Computed values

Formula & Space group & System & Theory & Remark & Result \\
\hline
cubic indium oxide & - & Y substituting for In (Y(In)), on the 24d site with 6 O neighbours at a mean 2.19 Å, in the growth that favours it most, with chemical potentials relative to the elements of -5.08 eV for Y and -0.02 eV for In & r2SCAN with HSE06 band edges & not checked against measurements & energy of formation for net charge 0 with the electron chemical potential at the VBM 0.32 eV; midgap formation energy 0.32 eV \\
2H-molybdenum diselenide & - & Na substituting for Mo (Na(Mo)), in the growth that favours it most, with chemical potentials relative to the elements of -2 eV for Na and -2.23 eV for Mo & r2SCAN+rVV10 with HSE06 band edges & not checked against measurements & energy of formation for net charge 0 with the electron chemical potential at the VBM 4.37 eV; energy of formation for net charge -1 with the electron chemical potential at the VBM 4.77 eV; energy of formation for net charge -2 with the electron chemical potential at the VBM 5.69 eV; midgap formation energy 4.07 eV \\
ordered Ga0.125Al0.875N & Cm & La substituting for Al (La(Al)), an ordered alloy, on the 2a site with 4 N neighbours at a mean 1.90 Å, in the growth that favours it most, with chemical potentials relative to the elements of -2.21 eV for La and -2.23 eV for Al & r2SCAN with HSE06 band edges & not converged with the cell's size; not checked against measurements & energy of formation for net charge 0 with the electron chemical potential at the VBM 3.27 eV; energy of formation for net charge -1 with the electron chemical potential at the VBM 8.98 eV; midgap formation energy 3.27 eV \\
MgO (magnesium oxide) & - & As substituting for Mg (As(Mg)), in the growth that favours it most, with chemical potentials relative to the elements of 0 eV for As and -3.64 eV for Mg & r2SCAN with HSE06 band edges & an unsure finite-size correction; not checked against measurements & energy of formation for net charge +3 with the electron chemical potential at the VBM -5.39 eV; energy of formation for net charge -3 with the electron chemical potential at the VBM 22.76 eV \\
ScAl7N8 & Cm & Mo on Al's site, an ordered alloy, on the 2a site with 4 N neighbours at a mean 1.91 Å, in the growth that favours it most, with chemical potentials relative to the elements of -0.07 eV for Mo and -2.23 eV for Al & r2SCAN with HSE06 band edges & the host itself is unstable; the chemical potentials are unsure; not checked against measurements & energy of formation for net charge +2 with the electron chemical potential at the VBM -2.92 eV; energy of formation for net charge +1 with the electron chemical potential at the VBM -0.87 eV; energy of formation for net charge 0 with the electron chemical potential at the VBM 2.72 eV; energy of formation for net charge -1 with the electron chemical potential at the VBM 6.79 eV; energy of formation for net charge -2 with the electron chemical potential at the VBM 12.00 eV; energy of formation for net charge -3 with the electron chemical potential at the VBM 17.60 eV \\
ZnInGaO4 (indium gallium zinc oxide) & R3m & Ge substituting for Zn (Ge(Zn)), in the growth that favours it most, with chemical potentials relative to the elements of 0 eV for Ge and -0.42 eV for Zn & r2SCAN with HSE06 band edges + a hydrogenic model with r2SCAN's band mass & not checked against measurements & energy of formation for net charge +1 with the electron chemical potential at the VBM -2.47 eV; energy of formation for net charge 0 with the electron chemical potential at the VBM 0.53 eV \\
zinc-blende GeSi & F-43m & Pd on Ge's site, in the growth that favours it most, with chemical potentials relative to the elements of -1.02 eV for Pd and 0 eV for Ge & r2SCAN with HSE06 band edges & not checked against measurements & energy of formation for net charge 0 with the electron chemical potential at the VBM 2.01 eV; energy of formation for net charge -1 with the electron chemical potential at the VBM 2.71 eV; energy of formation for net charge -2 with the electron chemical potential at the VBM 3.79 eV; midgap formation energy 2.01 eV \\
3C-SiC & F-43m & Au on Si's site, with the pure elements as reservoirs & HSE06 & not checked against measurements & energy of formation for net charge -2 with the electron chemical potential at the VBM 10.61 eV \\
orthorhombic tantalum(V) nitride & - & interstitial Ti (Ti(i)), with chemical potentials relative to the elements of -3.09 eV for Ti & r2SCAN with HSE06 band edges & a lower state may be missing; not checked against measurements & energy of formation for net charge +4 with the electron chemical potential at the VBM -5.11 eV; energy of formation for net charge +3 with the electron chemical potential at the VBM -3.60 eV; energy of formation for net charge +2 with the electron chemical potential at the VBM -1.94 eV; energy of formation for net charge +1 with the electron chemical potential at the VBM 0.24 eV; energy of formation for net charge 0 with the electron chemical potential at the VBM 2.42 eV; midgap formation energy -0.57 eV \\
diamond (carbon) & - & interstitial Ni (Ni(i)), in the growth that favours it most, with chemical potentials relative to the elements of 0 eV for Ni & r2SCAN with HSE06 band edges & a lower state may be missing; not checked against measurements & energy of formation for net charge +1 with the electron chemical potential at the VBM 13.60 eV; energy of formation for net charge 0 with the electron chemical potential at the VBM 14.36 eV \\
zincblende boron nitride & - & interstitial Zn (Zn(i)), in the growth that favours it most, with chemical potentials relative to the elements of 0 eV for Zn & r2SCAN with HSE06 band edges & a lower state may be missing; not checked against measurements & energy of formation for net charge +2 with the electron chemical potential at the VBM 8.81 eV; energy of formation for net charge +1 with the electron chemical potential at the VBM 12.31 eV; midgap formation energy 14.60 eV \\
GeSi3 & P-4m2 & interstitial Li, an ordered alloy, in the growth that favours it most, with chemical potentials relative to the elements of -0.6 eV for Li & r2SCAN with HSE06 band edges + a hydrogenic model with r2SCAN's band mass & a lower state may be missing; not checked against measurements & energy of formation for net charge 0 with the electron chemical potential at the VBM 0.93 eV \\
ordered In0.125Al0.875N & Cm & C substituting for Al (C(Al)), an ordered alloy, on the 4b site with 4 N neighbours at a mean 1.89 Å, with chemical potentials relative to the elements of 0 eV for C and -3.06 eV for Al & r2SCAN with HSE06 band edges & an unsure finite-size correction; not checked against measurements & energy of formation for net charge -3 with the electron chemical potential at the VBM 18.07 eV \\
ferroelectric LiTaO3 & R3c & H on O's site, in the growth that favours it most, with chemical potentials relative to the elements of -0.71 eV for H and -4.41 eV for O & r2SCAN with HSE06 band edges + a polaron self-interaction correction & not checked against measurements & energy of formation for net charge 0 with the electron chemical potential at the VBM 1.83 eV \\
GaP (gallium phosphide) & - & As substituting for P (As(P)), in the growth that favours it most, with chemical potentials relative to the elements of -0.9 eV for As and -1.05 eV for P & r2SCAN with HSE06 band edges & not checked against measurements & energy of formation for net charge 0 with the electron chemical potential at the VBM 0.06 eV; midgap formation energy 0.06 eV \\
wurtzite CdS & P63mc & interstitial Co, in the growth that favours it most, with chemical potentials relative to the elements of 0 eV for Co & r2SCAN+rVV10 with HSE06 band edges & a lower state may be missing; an unsure finite-size correction; not checked against measurements & energy of formation for net charge +3 with the electron chemical potential at the VBM 0.21 eV \\